According to HSE06 ΔSCF on r2SCAN+rVV10 geometries, a surface O atom (bonded to 5 Al; 2.2 Å below the adsorbate-free surface's top heavy atom; one of 2 alike) beside intact adsorbed MgCp2 on clean α-Al2O3(0001) surface (coverage = 0.73/nm2) (remark: its lab check passed, but had no case like this; partly dissociated, with a bond stretched by over 18%) has a core-level O 1s binding energy (from the vacuum level of the adsorbate-free surface, calibrated to one measured line) of 535.58 eV and a core-level O 1s binding-energy shift (relative to the substrate's own line) of 0.34 eV.
According to PBE0-D3(BJ) on r2SCAN+rVV10 geometries, the reaction Si-O + H2 → Si-H + H-O of one molecule with one Si-O bond in a-SiOCN (11 at.% H, Si40O40N18C10H14 supercell) (attack at the Si of one SiO3C1 unit, 1.67 Å bond picked for low saddle-point energy, leaving O shared by 2 Si with a bridging angle of 158°) (remark: barely checked against measurements; the glass is a bond-switching model; other bonds change too; probably about 0.2 eV too low, to judge by coupled cluster on molecules; the highest of 2 saddles) has a transition-state energy (relative to the free gas and the empty glass) of 1.69 eV and an activation barrier (from the molecule's lowest state beside the bond) of 1.85 eV.
At the optB88-vdW//rev-vdW-DF2 level, SiClF2* dissociation into SiF2* and Cl* on the Si-terminated C49-TiSi2(021) surface (a < c < b) (remark: the same calculation in rev-vdW-DF2 missed its lab check; no saddle was found on the path) shows an energy of the proposed path's top above the adsorbed reactant of 0.38 eV.
At the r2SCAN+rVV10 level, the reaction Si-CH3 + CH3OH → Si-OCH3 + CH4 of one molecule with one Si-CH3 bond in hydrogenated a-SiCN containing 39 atom % H (Si36N22C28H54 supercell) (one site picked for a low product, d(Si–C) = 1.86 Å, CN(attacked Si) = 1 H + 2 N + 1 C, CN(leaving C) = 3 H + 1 Si, angles at C = 105°, 107° and 120° to this bond) (remark: barely checked against measurements; the glass is a bond-switching model; probably about 0.2 eV too low, to judge by coupled cluster on molecules) shows a transition-state energy (relative to the free gas and the empty glass) of 2.07 eV and an activation barrier (from the molecule's lowest state beside the bond) of 2.48 eV.